First-principles data

formula & symmetry & case & theory & remark & result \\
\hline
EuTiCr3As5 & P3m1 & - & r2SCAN & - & theoretical density 6.49 g/cm³; E$_{compound}$ − E$_{competing}$ phases 6 meV atom⁻¹; atomisation energy per atom 3.90 eV atom⁻¹; total density of states (TDOS) at E$_{F}$ 0.33 per eV per atom \\
PdHf$_{2}$O$_{6}$ & #60 & - & r2SCAN & - & E$_{f}$ -2.6 eV atom⁻¹ \\
Li$_{4}$AgO$_{3}$ & #47 & - & r2SCAN & - & theoretical density 3.88 g/cm³; E$_{compound}$ − E$_{competing}$ phases 71 meV atom⁻¹; atomisation energy per atom 3.71 eV atom⁻¹ \\
MAX-phase Cr$_{2}$GaN & - & double counting: fixed, bands: pbesol, kelvin: 600 & PBEsol+DMFT at 600 K with no U on the anions and a fixed double counting, paramagnetic & - & band gap of the paramagnetic state from DMFT 0.0 eV; ratio of the DMFT effective mass to the band mass 4.25; γ$_{DMFT}$ per f.u. 55.7 mJ/(mol K²); DMFT long-time local moment along one axis in the paramagnetic state, maximum over sites 1.85 μ_B; maximum DMFT instantaneous local moment √⟨m_z²⟩ 2.62 μ_B \\
Ba2Sb & I4/mmm & - & r2SCAN+rVV10 & - & average volume per atom 43 A^3/atom \\
InThMo$_{2}$N$_{5}$ & #129 & - & r2SCAN & - & net spin moment 0.0 Bohr magnetons per atom \\
Cs$_{4}$BiCu$_{6}$SbF$_{22}$ & #6 & - & r2SCAN+U & - & bulk modulus 35 GPa \\
SrCaGe & #62 & temperature: 300 & r2SCAN & - & lattice contribution to the thermal conductivity at 300 K, maximized over direction (Boltzmann equation, r2SCAN functional) 1.90 W m-1 K-1; mean κ$_{lat}$ at 300 K with no phonon–isotope scattering (r2SCAN phonon BTE) 1.84 W m-1 K-1; relative weight of four-phonon processes in the scattering of heat-conducting phonons at 300 K (r2SCAN Boltzmann transport) 9.7 %; thermal-conductivity-weighted median phonon mean free path at 300 K from r2SCAN BTE calculations 17.6 nm; lattice contribution to the thermal conductivity along a at 300 K (Boltzmann transport, r2SCAN functional) 1.67 W m-1 K-1; b-axis lattice thermal conductivity at 300 K from the Boltzmann transport equation with r2SCAN 1.90 W m-1 K-1 \\
TiV$_{4}$W$_{3}$ & #115 & - & r2SCAN & - & net spin moment 0.3 Bohr magnetons per atom \\
NbGe5 & P2 & - & r2SCAN & - & theoretical density 6.36 g/cm³; E$_{compound}$ − E$_{competing}$ phases 189 meV atom⁻¹; atomisation energy per atom 4.28 eV atom⁻¹; total density of states (TDOS) at E$_{F}$ 0.29 per eV per atom \\
RuCu$_{3}$Si$_{3}$ & #194 & - & r2SCAN & - & E$_{f}$ 0.0 eV atom⁻¹ \\
Zr$_{3}$MoN$_{5}$ & #2 & - & HSE06 & - & calculated energy band gap 0.0 eV \\
Ca2SnSiTe6 & P-1 & - & r2SCAN & - & theoretical density 4.75 g/cm³; E$_{compound}$ − E$_{competing}$ phases 46 meV atom⁻¹; atomisation energy per atom 3.39 eV atom⁻¹; total density of states (TDOS) at E$_{F}$ 0.12 per eV per atom \\
NaCaBiO4 & P4122 & - & HSE06 & - & E$_{f}$ -1.7 eV atom⁻¹ \\
ZrGaSi$_{2}$ & #2 & - & r2SCAN & - & average volume per atom 17 A^3/atom \\
Bi$_{4}$As$_{2}$S$_{3}$ & #123 & - & r2SCAN+rVV10 & - & average volume per atom 26 A^3/atom \\
NiGaSbS4 & Pm & - & r2SCAN+rVV10 & - & net spin moment 0.0 Bohr magnetons per atom \\
Li$_{6}$ZnV$_{3}$O$_{3}$H$_{6}$F$_{23}$ & #146 & - & GW (G0W0 from r2SCAN) & - & calculated energy band gap 8.4 eV \\
Ti$_{2}$CuZn$_{3}$ & #194 & - & r2SCAN & - & maximum atomic magnetic moment μ$_{max}$ 1.09 μ_B; μ_0M_s 0.38 T; magnitude of the spin polarization at the Fermi level 10 %; energy advantage of parallel spin alignment over the best alternative arrangement 78 meV per magnetic atom \\
Pt$_{2}$In$_{2}$Te$_{5}$ & #12 & - & r2SCAN+rVV10 & - & theoretical density 8.13 g/cm³; E$_{compound}$ − E$_{competing}$ phases 38 meV atom⁻¹; atomisation energy per atom 3.76 eV atom⁻¹; total density of states (TDOS) at E$_{F}$ 0.18 per eV per atom \\
Co$_{2}$Sb$_{2}$O$_{5}$ & #15 & - & r2SCAN+U+rVV10 & - & E$_{f}$ -1.3 eV atom⁻¹ \\
tetragonal niobium oxyphosphate & - & (001) surface & r2SCAN & - & surface energy γ 0.4 J m⁻² \\
BaRu2O5 & P3m1 & - & r2SCAN & - & average volume per atom 13 A^3/atom \\
Ca2TaTe4 & P1 & - & r2SCAN & - & average volume per atom 31 A^3/atom \\
KTcO(AsO$_{4}$) & #2 & - & r2SCAN & - & theoretical density 4.67 g/cm³; atomisation energy per atom 4.68 eV atom⁻¹ \\
RhTaMoO$_{7}$ & #14 & - & r2SCAN+rVV10 & - & E$_{f}$ -2.2 eV atom⁻¹ \\
Fe$_{2}$Ru$_{3}$Ga & #164 & - & r2SCAN & - & net spin moment 0.0 Bohr magnetons per atom \\
RuCrO5 & P-1, no. 2 & - & r2SCAN+rVV10 & - & average volume per atom 13 A^3/atom \\
RuO3 & Imma & - & r2SCAN+rVV10 & - & net spin moment 0.0 Bohr magnetons per atom \\
MgNiFeSnSe$_{4}$ & #47 & - & r2SCAN+rVV10 & - & net spin moment 0.0 Bohr magnetons per atom \\
Na$_{4}$CuNi$_{2}$MnF$_{12}$ & #9 & - & a study of an altermagnet's splitting in HSE06 (with r2SCAN's k-mesh correction) & from a coarse k-mesh & mean altermagnetic spin-splitting energy calculated with the HSE06 hybrid functional 0.042 eV \\
CoPdGe & Cmcm & - & PBEsol & - & theoretical density 9.97 g/cm³; E$_{compound}$ − E$_{competing}$ phases 135 meV atom⁻¹; total density of states (TDOS) at E$_{F}$ 0.73 per eV per atom \\